Calculated properties

Crystal, Symmetry, Case, Functional, Remark, Result
Zr3Ti3Ta2N2, Fmmm, -, r²SCAN, -, density of states within about 0.2 eV of the Fermi energy 0.659 states/eV per atom
orthorhombic C6H2Br2N2O, "P212121, no. 19", at 1 GPa, BLYP+D3(BJ), doubtful, hole eff. mass (directional harmonic avg.) 6.438 m_e
rhombohedral manganese gold fluoride (MnAuF6), "R-3, no. 148", -, r²SCAN, -, density of states within about 0.2 eV of the Fermi energy 0.414 states/eV per atom; near-EF spin polarization -100 %; maximum spin magnetic moment on a single atom 2.782 μB
triclinic C26H8Br2F14N2O4, "P-1, no. 2", -, r2SCAN+D4, -, computed min. direct gap 1.950 eV
trigonal Ga3Ca3Si2SbO14, "P321, no. 150", -1.5% biaxial strain in the (0001) plane, PBEsol, -, computed min. direct gap 3.762 eV
rhombohedral titanium bismuth scandium oxide (TiBi2ScO6), "R3, no. 146", on the lattice of TiBi2FeO6, HSE06, "doubtful: a missing or small moment may come from starting with too little spin, or none", density of states within about 0.2 eV of the Fermi energy 0.192 states/eV per atom
tetragonal ordered MgSn0.5Si0.5N2, "I-42m, no. 121", at 4.5 GPa, PBEsol, -, computed bandgap energy 1.48 eV
tetragonal rubidium scandium bismuth telluride (Rb2Sc2Bi2Te), "I4/mmm, no. 139", -, PBEsol+SOC, -, density of states within about 0.2 eV of the Fermi energy 0.311 states/eV per atom
monoclinic C18H10Cl2N2O4, "P21/c, no. 14", at 4.5 GPa, r2SCAN+D3(BJ), without LO-TO splitting, highest-frequency Γ mode without LO–TO splitting 3290 cm⁻¹
monoclinic Pt10NiPd intermetallic, "P2/m, no. 10", -, EAM (force field), -, average volume per atom 15.1 Å³ per atom
tetragonal LiSc2Ni intermetallic, "P4/mmm, no. 123", -, AM05, doubtful: it includes the strain energy of another functional's geometry, E_form -0.15 eV per atom
Rb2In2PbSn, P4mm, -, MACE-MPA-0 (machine-learned potential), -, E_form -0.21 eV per atom
rhombohedral ordered Y2Hf0.5Zr1.5O7, "R-3m, no. 166", +1.5% biaxial strain in the (0001) plane, PBE0@PBE, -, computed bandgap energy 5.48 eV
rhombohedral La2CaGeO6, "R-3, no. 148", -, DD-r2SCANH, -, computed min. direct gap 7.377 eV
CdNbPt2, P4/mmm, -, TPSS, -, average volume per atom 16.8 Å³ per atom
cubic Au3NaGeTe4, "P-43m, no. 215", -, r2SCAN+SOC, doubtful, density of states within about 0.2 eV of the Fermi energy 0.914 states/eV per atom